At the r²SCAN level, Co2 Ga2 Ge2 Mn2 Y1 (I4mm) shows a lead of the best altermagnetic order over the best other of -38.6 meV per magnetic atom. According to r²SCAN, Cr2 O4 Zr1 (I41/a) has a lead of the best altermagnetic order over the best other of -2.0 meV per magnetic atom. According to r²SCAN+U, La2Cu2O5 (P42/m) has a lead of the best altermagnetic order over the best other of -15.2 meV per magnetic atom. According to r²SCAN+U, Fe1 O1 (P21/c) has a lead of the best altermagnetic order over the best other of -18.6 meV per magnetic atom. According to r²SCAN+U, TiV2O6 (Fdd2) has a lead of the best altermagnetic order over the best other of -21.5 meV per magnetic atom. According to r²SCAN, Au2 O4 Y1 (C2/c) has a lead of the best altermagnetic order over the best other of -2.9 meV per magnetic atom. According to r²SCAN, Ce1 Cu1 Se2 (P21/c) has a lead of the best altermagnetic order over the best other of -0.7 meV per magnetic atom. According to r²SCAN+U, Ni1 O4 Te1 (I41md) has a lead of the best altermagnetic order over the best other of -3.9 meV per magnetic atom. According to r²SCAN+U, F1 Mn1 O4 S1 (C2/c) has a lead of the best altermagnetic order over the best other of -16.3 meV per magnetic atom. At the r²SCAN level, Fe3 Mn1 O12 Y4 (P21/c) shows a lead of the best altermagnetic order over the best other of -5.6 meV per magnetic atom. At the r²SCAN level, Sr2N2S (P42/mmc) shows a lead of the best altermagnetic order over the best other of -8.0 meV per magnetic atom. According to r²SCAN, O5 Sc2 Tc1 (C2/c) has a lead of the best altermagnetic order over the best other of -1.5 meV per magnetic atom. According to r²SCAN+U, O4 V3 (I41md) has a lead of the best altermagnetic order over the best other of 1.3 meV per magnetic atom. At the r²SCAN level, O4 Tc1 Ti1 (Pnc2) shows a lead of the best altermagnetic order over the best other of -1.1 meV per magnetic atom. At the r²SCAN+U level, Ni1 O4 Ta1 (I41md) shows a lead of the best altermagnetic order over the best other of -154.8 meV per magnetic atom. At the r²SCAN+U level, In1 O8 V3 (C2/c) shows a lead of the best altermagnetic order over the best other of -8.0 meV per magnetic atom. According to r²SCAN, Fe2 O4 Si1 (R3m) has a lead of the best altermagnetic order over the best other of -76.2 meV per magnetic atom. According to r²SCAN+U, PbCu2O3 (C2/c) has a lead of the best altermagnetic order over the best other of -9.0 meV per magnetic atom. According to r²SCAN, O7 Tb2 Tc2 (Fd-3m) has a lead of the best altermagnetic order over the best other of -3.1 meV per magnetic atom. At the SCAN level, Ga1 O4 Ru1 (P-421m) shows a lead of the best altermagnetic order over the best other of 2.0 meV per magnetic atom, a mean altermagnetic splitting of 0.056 eV and a largest altermagnetic splitting of 0.33 eV.